PBE+D3(BJ) gives Al3 As1 P2 in P3m1 a computed largest spacing between adjacent energy levels near the Fermi level of 1.433 eV and a computed energy separation between the highest filled and lowest empty states of 1.433 eV.
DFT-HSE06 predicts that W-site Mo in a sheet of tungsten telluride (1 in 12) has a computed largest spacing between adjacent energy levels near the Fermi level of 1.706 eV and a computed energy separation between the highest filled and lowest empty states of 1.706 eV.